Calculated properties

* LaYRh<sub>4</sub>Ge<sub>4</sub> (P4/mmm, #123): DFT-r2SCAN states at the Fermi level 0.50 per eV per atom
* TiRh5Ga2 (I4/mmm): DFT-r2SCAN states at the Fermi level 0.65 per eV per atom
* ScAgAu<sub>4</sub> (C2/m, #12): DFT-r2SCAN states at the Fermi level 0.40 per eV per atom
* Mg2HfRh3 (P-3m1): DFT-r2SCAN states at the Fermi level 0.28 per eV per atom
* Pd4PtCu (P2/m): DFT-r2SCAN states at the Fermi level 1.19 per eV per atom
* NpCoGe (P-1): DFT-r2SCAN states at the Fermi level 0.75 per eV per atom
* Hf5S8 (R-3m): DFT-r2SCAN states at the Fermi level 0.31 per eV per atom
* Y<sub>3</sub>AgIn<sub>5</sub> (P-62m, #189): DFT-r2SCAN states at the Fermi level 0.45 per eV per atom
* CuZn<sub>5</sub> (P-62m, #189): DFT-r2SCAN states at the Fermi level 0.16 per eV per atom
* Ba<sub>2</sub>Pt<sub>3</sub>In<sub>5</sub> (Ibam, #72): DFT-r2SCAN states at the Fermi level 0.52 per eV per atom
* Ca2Ru2B2C (C2/m): DFT-r2SCAN states at the Fermi level 0.56 per eV per atom
* RbTl<sub>2</sub>U<sub>3</sub>Se<sub>8</sub> (Cm, #8): r2SCAN+rVV10 states at the Fermi level 0.11 per eV per atom
* ZrPdZn (Cmcm, #63): DFT-r2SCAN states at the Fermi level 0.58 per eV per atom
* SmAuBi<sub>2</sub> (P4/nmm, #129): r2SCAN+rVV10 states at the Fermi level 0.32 per eV per atom
* Ti<sub>3</sub>CoIr<sub>2</sub> (Cmmm, #65): DFT-r2SCAN states at the Fermi level 0.41 per eV per atom
* Y<sub>4</sub>Ni<sub>2</sub>SnGe<sub>4</sub> (C2/m, #12): DFT-r2SCAN states at the Fermi level 0.41 per eV per atom
* Sr<sub>2</sub>Ge<sub>2</sub>Bi (Cmmm, #65): r2SCAN+rVV10 states at the Fermi level 0.39 per eV per atom
* AlCrRhO<sub>6</sub> (P4<sub>2</sub>nm, #102): DFT-r2SCAN states at the Fermi level 0.26 per eV per atom
* Cs<sub>2</sub>BeI<sub>5</sub> (Cm, #8): r2SCAN+rVV10 states at the Fermi level 0.071 per eV per atom
* Sc<sub>2</sub>MgPt<sub>9</sub> (P4/mmm, #123): DFT-r2SCAN states at the Fermi level 0.78 per eV per atom
* KIn<sub>4</sub> (I4/mmm, #139): DFT-r2SCAN states at the Fermi level 0.24 per eV per atom
* CaYCuGa (F-43m, #216): DFT-r2SCAN states at the Fermi level 0.61 per eV per atom
* Ti<sub>3</sub>C<sub>2</sub>O (C2/m, #12): DFT-r2SCAN states at the Fermi level 0.36 per eV per atom
* Ti<sub>4</sub>Al (Imma, #74): DFT-r2SCAN states at the Fermi level 0.64 per eV per atom